First-principles data

Q: What does PET-MAD-S 1.6 (machine-learned potential) give for zinc-blende ZnSe (space group F-43m) (-2% biaxial strain in the (110) plane)?
A: The average lattice thermal conductivity at room temperature is 24.34 W/m-K and the orientation-averaged phonon thermal conductivity at room temperature for isotopically pure material is 25.87 W/m-K.
In the lab, unstrained ZnSe (sphalerite, F-43m) shows a thermal conductivity of 19 W/(m K).

Q: What does PET-OMat-S+D3(BJ) (machine-learned potential) give for ordered AlAs0.8Sb0.2 (space group I-4m2) (-0.5% uniaxial strain along [001])?
A: The average lattice thermal conductivity at room temperature is 31.99 W/m-K, the κ_lat ⊥ c at room temperature is 38.23 W/m-K and the orientation-averaged phonon thermal conductivity at room temperature for isotopically pure material is 32.19 W/m-K.

Task: estimate the r²SCAN result for ZnHg3SeTe3 (space group R3m) (remark: doubtful).
Answer: average lattice thermal conductivity at room temperature 0.386 W/m-K and orientation-averaged phonon thermal conductivity at room temperature for isotopically pure material 0.386 W/m-K

Q: What does PET-OMat-S+D3(BJ) (machine-learned potential) give for Al3P2As (space group P-4m2) (at 3 GPa)?
A: The average lattice thermal conductivity at room temperature is 34.93 W/m-K, the κ_lat ⊥ c at room temperature is 40.23 W/m-K, the κL along the c axis at room temperature is 24.33 W/m-K and the orientation-averaged phonon thermal conductivity at room temperature for isotopically pure material is 34.93 W/m-K.

Q: What does PET-OMat-S (machine-learned potential) give for ordered Hg0.5Zn0.5Te (space group P-4m2) (+1.5% biaxial strain in the (001) plane)?
A: The average lattice thermal conductivity at room temperature is 1.688 W/m-K, the κ_lat ⊥ c at room temperature is 1.954 W/m-K, the κL along the c axis at room temperature is 1.155 W/m-K and the orientation-averaged phonon thermal conductivity at room temperature for isotopically pure material is 1.700 W/m-K.

Task: estimate the PBEsol result for rock-salt BaTe (space group Fm-3m).
Answer: average lattice thermal conductivity at room temperature 7.979 W/m-K and orientation-averaged phonon thermal conductivity at room temperature for isotopically pure material 8.199 W/m-K

Task: estimate the r²SCAN result for zinc-blende InP (space group F-43m) (+2.4% shear strain between [110] and [001]) (remark: doubtful).
Answer: average lattice thermal conductivity at room temperature 69.02 W/m-K and orientation-averaged phonon thermal conductivity at room temperature for isotopically pure material 69.71 W/m-K
When unstrained InP (zincblende, F-43m) is measured, the thermal conductivity is 0.7 W/(cm K) (300 K).

Task: estimate the PET-MAD-S 1.6 (machine-learned potential) result for ordered In0.5Al0.5Sb (space group Pmm2).
Answer: average lattice thermal conductivity at room temperature 10.47 W/m-K and orientation-averaged phonon thermal conductivity at room temperature for isotopically pure material 10.55 W/m-K